Calculated properties

RuNi2Cu2 [R-3m, #166], (11-20) slab, 8.9 Å thick | WC | near-Fermi-level density of states (DOS, window half-width ≈ 0.2 eV): 1.163 states/eV per atom
Mn2ZnC [P63/mmc], (10-10) surface, 4.9 Å film | MACE-MPA-0 (machine-learned potential) | surface energy per unit area: 2.13 J/m2